Q: What does MACE-MPA-0 (machine-learned potential) give for niobium diboride (NbB<sub>2</sub>) [P6/mmm] (lattice parameters set to CrB<sub>2</sub> values)?
A: The wavenumber of the lowest-lying optical phonon at the Brillouin zone centre (negative if imaginary) is 552.9 cm⁻¹.

Q: What does HSE06 hybrid DFT give for Al<sub>2</sub>InZr [P4/mmm]?
A: The wavenumber of the lowest-lying optical phonon at the Brillouin zone centre (negative if imaginary) is 127.0 cm⁻¹.

Q: What does MACE-MPA-0 (machine-learned potential) give for Sc<sub>6</sub>AsP<sub>4</sub>Bi [C2/m]?
A: The wavenumber of the lowest-lying optical phonon at the Brillouin zone centre (negative if imaginary) is 90.28 cm⁻¹.

Q: What does MACE-MPA-0 (machine-learned potential) give for ScNi4Zn [F-43m]?
A: The wavenumber of the lowest-lying optical phonon at the Brillouin zone centre (negative if imaginary) is 99.19 cm⁻¹.

Q: What does PET-OMAD-S (machine-learned potential) give for Tl<sub>2</sub>SbBi [P-4m2]?
A: The wavenumber of the lowest-lying optical phonon at the Brillouin zone centre (negative if imaginary) is 18.29 cm⁻¹.

Q: What does MACE-MPA-0 (machine-learned potential) give for AlHf<sub>4</sub>CN<sub>4</sub> [I4mm]?
A: The wavenumber of the lowest-lying optical phonon at the Brillouin zone centre (negative if imaginary) is -194.3 cm⁻¹.

Q: What does PET-OMAD-S (machine-learned potential) give for ZrVCN [R3m]?
A: The wavenumber of the lowest-lying optical phonon at the Brillouin zone centre (negative if imaginary) is 176.4 cm⁻¹.

Q: What does PET-MAD-S 1.6 (machine-learned potential) give for Lu<sub>4</sub>SiGeS<sub>2</sub> [Cmmm]?
A: The wavenumber of the lowest-lying optical phonon at the Brillouin zone centre (negative if imaginary) is 84.24 cm⁻¹.

Q: What does DFT-LDA give for Co2IrNi3Ga2 [P-4m2]?
A: The wavenumber of the lowest-lying optical phonon at the Brillouin zone centre (negative if imaginary) is 116.3 cm⁻¹.

Q: What does MACE-MPA-0 (machine-learned potential) give for In<sub>3</sub>AlAu<sub>2</sub>Ag<sub>10</sub> [Pmmm]?
A: The wavenumber of the lowest-lying optical phonon at the Brillouin zone centre (negative if imaginary) is 27.65 cm⁻¹.

Q: What does MACE-MPA-0 (machine-learned potential) give for V2RhNi8 [C2/m]?
A: The wavenumber of the lowest-lying optical phonon at the Brillouin zone centre (negative if imaginary) is 127.6 cm⁻¹.

Q: What does r²SCAN+D3(BJ) give for C<sub>24</sub>H<sub>12</sub>B<sub>2</sub>N<sub>4</sub>S<sub>4</sub> [P-1] (under an applied pressure of 1.5 GPa)?
A: The wavenumber of the lowest-lying optical phonon at the Brillouin zone centre (negative if imaginary) is 40.09 cm⁻¹.